At the r2SCAN level, Sn on Hf's site next to a vacancy of Hf in monoclinic HfO2 (P21/c) (in the lowest form on its migration path) (remark: a rival form or path lies close; not checked against measurements) shows a lowest principal value of the elastic dipole tensor for q = -4, E_F = E_VBM (positive = expansive) of 5.8 eV, an intermediate principal value of the force dipole tensor (elastic dipole, positive for dilation of the crystal) in the -4 charge state, E_F at the valence band top of 9.2 eV and a most positive principal value of the elastic dipole tensor for charge state -4, Fermi level pinned at the VBM (positive for an expansive defect) of 23.9 eV.